Calculated properties

monoclinic HfO2 in P21/c, Zr on Hf's site, net spin 0 μB at charge 0 and 1 μB at charge -1
functional: DD-r2SCAN
remark: such values missed their lab check
vertical absorption energy for exciting an electron from the defect at charge -1 to the conduction band: 1.45 eV